delafossite PdCoO2 [R-3m] | RPBE (remark: doubtful) | electronic DOS in a window of about ±0.2 eV centered on the Fermi energy: 0.230 states/eV per atom
IrWO₅(010) slab [Amm2], 7.8 Å thick | DFT-PBE | electronic DOS in a window of about ±0.2 eV centered on the Fermi energy: 0.361 states/eV per atom